rubidium magnesium rhodium chloride (RbMgRhCl6) [P312], (11-20) face, 6.2 Å thick film by PBEsol+DMFT → highest long-lived on-site d-electron moment in the paramagnetic (PM) phase 0.032 μB, highest instantaneous on-site magnetic moment of the d electrons 1.089 μB
Mg-Zr-Co compound MgZr3Co4 [C2/m] by PBEsol+DMFT → highest long-lived on-site d-electron moment in the paramagnetic (PM) phase 0.531 μB, highest instantaneous on-site magnetic moment of the d electrons 1.499 μB, quasiparticle mass enhancement 1.796
chromium tungsten nitride (CrWN2) [Cm], point defect Co_Cr, substituted fraction x = 1/8 by PBEsol+DMFT → highest long-lived on-site d-electron moment in the paramagnetic (PM) phase 2.646 μB, highest instantaneous on-site magnetic moment of the d electrons 2.976 μB
TiPdGe [F-43m], neutral Ti-on-Ge antisite, 24-atom cell by PBEsol+DMFT → highest long-lived on-site d-electron moment in the paramagnetic (PM) phase 0.101 μB, highest instantaneous on-site magnetic moment of the d electrons 1.636 μB
Ti-Pt-Pd-Ga compound Ti2PtPdGa2 [P-6m2] by PBEsol+DMFT → highest long-lived on-site d-electron moment in the paramagnetic (PM) phase 0.251 μB, highest instantaneous on-site magnetic moment of the d electrons 1.629 μB
T′-lanthanum cuprate, point defect Ca_Cu, substituted fraction x = 1/5 by PBEsol+DMFT → highest long-lived on-site d-electron moment in the paramagnetic (PM) phase 0.136 μB, highest instantaneous on-site magnetic moment of the d electrons 0.757 μB
RuCrP2 [Pmc21] by PBEsol+DMFT → highest long-lived on-site d-electron moment in the paramagnetic (PM) phase 0.710 μB, highest instantaneous on-site magnetic moment of the d electrons 2.028 μB, quasiparticle mass enhancement 1.663
V2Te3 [C2/m], sheet, 1 layer by PBEsol+DMFT → highest long-lived on-site d-electron moment in the paramagnetic (PM) phase 0.497 μB, highest instantaneous on-site magnetic moment of the d electrons 1.977 μB, quasiparticle mass enhancement 1.426
Pt-Ni-Cu compound Pt4NiCu5 [C2/m], (100) face, 13.0 Å thick film by PBEsol+DMFT → highest long-lived on-site d-electron moment in the paramagnetic (PM) phase 0.463 μB, highest instantaneous on-site magnetic moment of the d electrons 1.051 μB, quasiparticle mass enhancement 1.382
La2Fe2P2N [C2/m], (110) surface, 6.9 Å film by PBEsol+DMFT → highest long-lived on-site d-electron moment in the paramagnetic (PM) phase 0.723 μB, highest instantaneous on-site magnetic moment of the d electrons 1.906 μB, quasiparticle mass enhancement 1.517
V2NAs [P63/mmc], Sn substituting for V, 1 in 16 by PBEsol+DMFT → highest long-lived on-site d-electron moment in the paramagnetic (PM) phase 0.475 μB, highest instantaneous on-site magnetic moment of the d electrons 1.897 μB
Mn-Rh-Ni-Ga compound MnRh4NiGa2 [P4/mmm], neutral point defect V_Ni, simulation box of 32 atoms by PBEsol+DMFT → highest long-lived on-site d-electron moment in the paramagnetic (PM) phase 3.783 μB, highest instantaneous on-site magnetic moment of the d electrons 3.922 μB